Computed values

* one H2S molecule on free-standing monolayer h-BN with a triangular nine-atom hole (six B and three N) whose 9 rim atoms each carry one H: rev-vdW-DF2 on r2SCAN+rVV10 geometries (remark: r2SCAN+rVV10 missed its lab check on the few such cases measured; partly strain, at r2SCAN+rVV10's lattice constant) energy relative to the free gas (at the transition state for passing through) 0.025 eV, barrier to pass through the sheet from its physisorption well 0.35 eV
* one molecule of H2S on freestanding holey graphene with one carbon hexagon removed and the 6 C atoms bordering the hole exchanged for N: HSE06-D3(BJ) on r2SCAN+rVV10 geometries (remark: r2SCAN+rVV10 missed its lab check on the few such cases measured; one such state, which may not be the lowest) energy relative to the free gas (dissociated and chemisorbed) -0.41 eV